Simulation summary

At the r2SCAN on HSE06 geometries level, the point defect Zr_{Al} in wurtzite aluminium nitride (charge 0, spin 1/2, about Cs symmetry, nucleus: Al with 4 N at 1.85 to 1.90 Å, 3.2 Å from the atom with the most spin, mean of 2 alike) (remark: the sign means little, as η is near 1) shows a ²⁷Al nuclear quadrupole coupling constant (NQCC) of 2.23 MHz.
At the r2SCAN on HSE06 geometries level, the point defect Rh_{Al} in corundum (aluminum(III) oxide) (charge -3, spin 1/2, about C1 symmetry, nucleus: Al with 6 O at 1.77 to 2.04 Å, 3.02 Å from the atom with the most spin) (remark: this charge is never the stable one) shows a ²⁷Al nuclear quadrupole coupling constant (NQCC) of -6.87 MHz and a N↑ − N↓ in the atom's Voronoi cell of 0.001 electrons.